Simulation summary

PbTi₂SiO₈ in #156 (at 4 GPa) was studied in LDA (remark: doubtful), where its directionally averaged hole effective mass (harmonic mean) equals 1.893 m₀.

Within revTPSS, ScGe₂SbTe₅ in #156 is found to have a directionally averaged hole effective mass (harmonic mean) of 0.131 m₀.

W5S6Se4 in Cm was studied in r2SCAN+D3(BJ), where its directionally averaged hole effective mass (harmonic mean) equals 0.715 m₀.

Within PBEsol, CdZnSi2O6 in R3 (remark: doubtful) is found to have a directionally averaged hole effective mass (harmonic mean) of 2.026 m₀.

Within rSCAN, Rb₂NaSbCl₆ in #225 is found to have a directionally averaged hole effective mass (harmonic mean) of 2.191 m₀.

Within WC, ordered Hf₀.₇₅Ti₀.₂₅O₂ in #115 (remark: doubtful) is found to have a directionally averaged hole effective mass (harmonic mean) of 1.120 m₀.

Measurements on CdS (P63mc) find a hole mass of 0.8 m_e (300 K). wurtzite CdS in P63mc was studied in PBE+D3, where its directionally averaged hole effective mass (harmonic mean) equals 0.327 m₀.

Li₂TiWO₆ in #123 was studied in PBEsol (remark: doubtful: the gap is so narrow that the bands may be inverted), where its directionally averaged hole effective mass (harmonic mean) equals 1.547 m₀.

Within LDA, Pb2ZrTiO6 in P4/mmm (started as P4/mmm) is found to have a directionally averaged hole effective mass (harmonic mean) of 0.432 m₀.

ZnGeO₂ in #36 (fixed SnGeO₂ cell) was studied in vdW-DF-cx, where its directionally averaged hole effective mass (harmonic mean) equals 1.888 m₀.

ZrGeSi₂O₈ in #12 was studied in r²SCAN, where its directionally averaged hole effective mass (harmonic mean) equals 1.510 m₀.

cubic CsCdCl3 in Pm-3m was studied in MS2, where its directionally averaged hole effective mass (harmonic mean) equals 0.618 m₀, its Hill shear modulus equals 16.19 GPa, its Hill Young's modulus E_H equals 41.95 GPa, its C11 equals 60.83 GPa and its C12 equals 20.95 GPa.

Within LDA, ordered Ta₁.₅Nb₀.₅O₅ in #6 (biaxial ε_∥ = -1.6%, (001) plane) is found to have a directionally averaged hole effective mass (harmonic mean) of 2.099 m₀ and a mean in-plane stress σ_∥ (positive = tensile) of -7.050 GPa.

Within PBEsol, Zn2STe in P-4m2 (-2.25% biaxial strain in the (110) plane) is found to have a directionally averaged hole effective mass (harmonic mean) of 0.232 m₀, a total energy per atom referenced to zero strain of 6.477 meV/atom and a mean in-plane stress σ_∥ (positive = tensile) of -1.870 GPa.

SbI₃ in #173 (-3.6% strain along the [11-20] axis, no transverse cell relaxation) was studied in GLLB-SC, where its directionally averaged hole effective mass (harmonic mean) equals 2.344 m₀.

Within PBE+D3(BJ), W4Se7Te in P3m1 (+3% biaxial strain in the (0001) plane, other dimensions held) is found to have a directionally averaged hole effective mass (harmonic mean) of 0.938 m₀, a total energy per atom referenced to zero strain of 24.20 meV/atom and a mean in-plane stress σ_∥ (positive = tensile) of 6.041 GPa.

ordered Ge₀.₅Si₀.₅P in #156 (at 1 GPa) was studied in rVV10, where its directionally averaged hole effective mass (harmonic mean) equals 0.407 m₀.

Within LDA, cubic LaAlO₃ (remark: doubtful) is found to have a directionally averaged hole effective mass (harmonic mean) of 0.881 m₀.

SrGa₂Se₄ in #66 was studied in vdW-DF-cx (remark: doubtful), where its directionally averaged hole effective mass (harmonic mean) equals 0.668 m₀.

NaLi₂F₃ in #10 (biaxial ε_∥ = +1%, (010) plane) was studied in PBEsol (remark: doubtful), where its directionally averaged hole effective mass (harmonic mean) equals 2.622 m₀.

Within PBEsol, Ag2La2Si3O10 in I4/mmm is found to have a directionally averaged hole effective mass (harmonic mean) of 1.888 m₀.

InAl₂N₃ in #36 (uniaxial strain ε = -1.5% along [001]) was studied in PBEsol (remark: doubtful), where its directionally averaged hole effective mass (harmonic mean) equals 0.704 m₀.

Within mBJ, Li₃NO₄ in #62 (remark: doubtful) is found to have a directionally averaged hole effective mass (harmonic mean) of 5.958 m₀.

Within PBEsol, ZnSnO₃ in #155 (at 7.5 GPa) is found to have a directionally averaged hole effective mass (harmonic mean) of 1.619 m₀.